orthorhombic SrZnGa(100) (Imm2), 6.9 Å film; r²SCAN; work function Φ: 3.21 eV
Y5Ir2, (001) film, about 7 Å thick, with Ru for the outermost Ir; r²SCAN; work function Φ: 3.18 eV
orthorhombic NiAu₅Cu₆(010) (Cmmm), 5.8 Å film; HISS (remark: doubtful); work function Φ: 4.72 eV
FeIr5 (Cm), (010) surface, 5.4 Å film; LDA; work function Φ: 4.74 eV
rhombohedral MgYPd₄Sn₂(10-10) (R-3m), 6.7 Å film; r2SCAN+SOC; work function Φ: 3.84 eV
tetragonal gadolinium copper oxide (Gd₂CuO₄) (I4/mmm), (100) face, 7.7 Å film; PBEsol; work function Φ: 4.75 eV
hexagonal La₃CoGa₃Sn₂(10-10) (P-62m), 19.2 Å film; GAM; work function Φ: 2.94 eV
NbV2 (P63/mmc), (10-10) surface, 4.4 Å film; WC; work function Φ: 3.60 eV
tetragonal Nb₃Au(110) (P4/mmm), 4.8 Å film; v2-sregTM; work function Φ: 4.39 eV
L10 VPt(101), 6.6 Å film; HSE06; work function Φ: 4.96 eV
orthorhombic SrPtIn₄(110) (Cmcm), 13.2 Å film; WC; work function Φ: 3.19 eV
tetragonal ordered Ta₂W₀.₅Mo₀.₅(110) (P4/mmm), 9.1 Å film; r2SCAN+SOC; work function Φ: 4.79 eV
monoclinic Y₄CoPd(110) (C2/c), 12.7 Å film; r²SCAN; work function Φ: 3.22 eV
ScNiAl₂, (001)-oriented film, about 13 Å thick, with Sn for the outermost Al; HSE06; work function Φ: 4.62 eV
Hf2CuGa (Fm-3m), (110) surface, 6.9 Å film; HSE06; work function Φ: 4.29 eV
tetragonal MgSc₂Ir(110) (P4/mmm), 17.6 Å film; PBEsol; work function Φ: 3.53 eV
Rh2Si (Pnma), (100) surface, 10.7 Å film; PBEsol; work function Φ: 4.56 eV
silver nickel oxide (AgNiO₂), (001)-oriented film, about 7 Å thick (on the ordered crystal's own axes); PBEsol; work function Φ: 4.99 eV
tetragonal TaRhAl₂(110) (P4/mmm), 8.3 Å film; HSE06; work function Φ: 4.34 eV
tetragonal RuAl₂(001) (I4/mmm), 16.8 Å film; HSE06; work function Φ: 2.97 eV
rhombohedral Zr₂Mo₂C₃(11-20) (R3m), 6.3 Å film; r²SCAN; work function Φ: 3.32 eV
tetragonal SrCrNiP₂(100) (I-4m2), 3.8 Å film; optB86b-vdW+SOC; work function Φ: 4.33 eV
trigonal NiAuSnSb(11-20) (P3m1), 6.2 Å film; HISS+SOC; work function Φ: 4.76 eV
hexagonal SrCu₂Sn(11-20) (P6₃/mmc), 8.8 Å film; PBEsol; work function Φ: 3.71 eV